Computed values

CaTaNO₂ in P4mm by r²SCAN -> effective mass of electrons 0.60 m₀
In₂Ga₂AsP₃ in Pm by PET-OMat-S (machine-learned potential) -> volume 24.3 Å³ per atom
Fe₃GaSi₂ in P4/mmm by GGA-PBEsol -> average DOS within approximately ±0.4 eV of the Fermi level 0.640 states/eV per atom, maximum zone-centre vibrational frequency of the computational cell 442.3 cm-1
MoPd₄ in R3̄m, (0001) plane strained biaxially by -1.5% by HSE -> volume 14.6 Å³ per atom
Na2ThBrCl5 in Cm by rVV10 (remark: doubtful) -> direction-averaged hole mass m_h (harmonic mean) 2.050 m₀
Sc₂SbTe in P4/mmm by r²SCAN -> ρ(300 K) 26.6 μΩ cm
Sc₅Co₄Ni in P4/mmm, uniaxially strained by +0.8% along [100] by r²SCAN (remark: without LO-TO splitting) -> highest optical phonon frequency at Γ 304 cm-1
RaGa2H6 in R3m by r²SCAN (remark: doubtful) -> direction-averaged hole mass m_h (harmonic mean) 1.313 m₀